Calculated properties

neodymium orthoniobate (space group I4_1/amd) by r²SCANh => clamped-ion dielectric permittivity ε(∞) 3.59, min ω_opt(Γ) 82 cm⁻¹, highest phonon frequency at Γ with the non-analytical term correction 906 cm⁻¹
BiScTe3 (space group C2/c), temperature: 600, bands: hse06, carriers: holes, doping: 19 by AMSET without the carriers' screening of phonons (r²SCAN's bands fitted to HSE06's, with spin-orbit coupling) => AMSET-calculated hole mobility μ_h at 600 K 6 cm²/Vs, hole mobility μ_h at 600 K along the second-highest-mobility axis (AMSET) 5 cm²/Vs, ratio of POP to total scattering rate for holes in the pristine crystal at T = 600 K 96 %, intrinsic hole–polar-phonon scattering rate at 600 K 227.1 per ps, AMSET carrier mobility at a p-type doping level of 10¹⁹ cm⁻³ and T = 600 K 5 cm²/Vs, electrical conductivity σ computed with AMSET for 10¹⁹ cm⁻³ hole doping at 600 K 9 S/cm